Computed values

Task: estimate the rev-vdW-DF2 result for dissociation of adsorbed AlH(CH3)2Br into adsorbed AlH(CH3)2 and an adsorbed Br atom on Al-terminated γ-TiAl(110) (remark: this method missed its lab check; a bond is so stretched that an adsorbate may be little more than its pieces; the barrier may be far too high, as the path may not begin at the reactant's lowest pose; an earlier saddle may be higher).
Answer: activation barrier from the adsorbed reactant 0.48 eV